Calculated properties

DFT-HSE06 gives the zirconium titanium iron arsenide ZrTi3Fe2As3 (No. 38) (remark: doubtful) a formation energy of -0.8 eV/atom.
MACE-MPA-0 (machine-learned potential) predicts that the scandium aluminum tantalum oxide ScAlTa2O8 (No. 65) (remark: without LO-TO splitting) has a top zone-centre optical mode of 784 1/cm.
DFT-r2SCAN gives a platinum substitutional on iridium in diiridium trisulfide (No. 60) (1 in every 16 substituted) a length of lattice vector a of 8.505 angstrom, a unit-cell edge length b of 6.045 angstrom, a lattice parameter c of 6.181 angstrom, an average distance from the impurity site to the 6 nearest atoms of 2.421 angstrom and a change in cell volume per atom of 0.568 %.
DFT-PBEsol predicts that C1 N5 Nb4 Ta2(100) (No. 12) (11.3 Å thick) has a work function Φ of 3.7 eV.